We ran r2SCAN on Co2Ni2Pt (space group C2/m, no. 12) and found that its nearest neighbours (Co–Co) is 2.45 Å, its nearest neighbours (Ni–Ni) is 2.47 Å and its nearest neighbours (Ni–Pt) is 2.54 Å. When Sc4Ru2PtSn (space group R-3m, no. 166) is calculated with r2SCAN, the nearest neighbours (Sc–Pt) is 2.74 Å, the nearest neighbours (Sc–Ru) is 2.79 Å and the nearest neighbours (Sc–Sn) is 2.90 Å. When ScCuAuGa (space group F-43m, no. 216) is calculated with r2SCAN, the nearest neighbours (Au–Ga) is 2.76 Å and the nearest neighbours (Sc–Cu) is 2.76 Å. We ran r2SCAN+rVV10 on FrRb2Sb (space group Fm-3m, no. 225) and found that its nearest neighbours (Fr–Rb) is 3.85 Å and its nearest neighbours (Rb–Sb) is 3.85 Å. We ran r2SCAN+rVV10 on Tl3BSe2S (space group P21/m, no. 11) and found that its nearest neighbours (B–S) is 1.79 Å, its nearest neighbours (B–Se) is 1.97 Å and its nearest neighbours (Tl–Se) is 3.10 Å. When C21H15BrOS (space group P-1, no. 2) is calculated with r2SCAN+rVV10, the nearest neighbours (C–H) is 1.08 Å, the nearest neighbours (C–O) is 1.36 Å, the nearest neighbours (C–C) is 1.38 Å, the nearest neighbours (C–S) is 1.74 Å and the nearest neighbours (C–Br) is 1.90 Å. When LaRh2Al3 (space group P6/mmm, no. 191) is calculated with r2SCAN, the nearest neighbours (Rh–Al) is 2.59 Å and the nearest neighbours (La–Rh) is 3.20 Å. When NbPd2Pt (space group Pmmn, no. 59) is calculated with r2SCAN, the nearest neighbours (Nb–Pt) is 2.72 Å and the nearest neighbours (Pd–Pd) is 2.75 Å.